{"formula": "Si self-diffusion in bulk diamond-cubic Si", "case": "with charge 0", "xc": "DD-PBE0", "remark": "not checked against measurements", "formation energy E_f of the Si self-interstitial defect [eV]": 3.82}